{"formula": "PbCdTe2", "sg": "R3m", "case": "2D sheet, 1 layer", "xc": "PBE+D3(BJ)", "theoretical band gap [eV]": 0.99}
{"formula": "Ni2Ge3 (10-10) surface", "sg": "P-3m1", "case": "10.5 Å film", "xc": "WC", "theoretical band gap [eV]": 0.00}
{"formula": "Cd3HgZnSe5", "sg": "Cm", "xc": "PBE", "theoretical band gap [eV]": 0.27}
{"formula": "WMoTe4", "sg": "C2/m", "case": "sheet, 2 layers", "xc": "HSE06@PBE", "theoretical band gap [eV]": 1.45}